* La on Si's site near the interface of SiO2 on Si3N4, 1.8 Å into the amorphous SiO2 from interface 2, at a site bonded to 1 N + 3 O: TASK (remark: one site in one model; one charge is only metastable; the same calculation in HSE06 missed its lab check) transition level above valence band of amorphous Si3N4 (0/-1) -0.18 eV